Simulation summary

Compound; Space group; System; Method; Result
CaSrTi2O6; Pmm2, no. 25; uniaxially strained by +2.25% along [100]; MACE-MPA-0 (machine-learned potential); "strain energy 3.853 meV/atom; longitudinal stress in uniaxial tension (+) or compression (−) 4.492 GPa"
CoAgAl; I4mm, no. 107; -; rev-vdW-DF2; cell volume per atom 13.9 Å³/atom
In2GaPAs2; Immm, no. 71; -; PBEsol; longest In bond length in the first coordination shell 2.866 Å
HgSb3; I4/mmm; -; PBE; E_form 0.22 eV/atom